Calculated properties

crystal & symmetry & system & functional & electronic DOS in a window of about ±0.4 eV centered on the Fermi energy [states/eV per atom] \\
\hline
CaPt$_4$Sn$_2$Y & P$\bar{6}$m2 & Ag-on-Pt substitution (Ag$_{\mathrm{Pt}}$) (next to 3 Ca, 4 Pt, 3 Sn and 1 Y), 1 in 16 & r2SCAN+SOC & 0.451 \\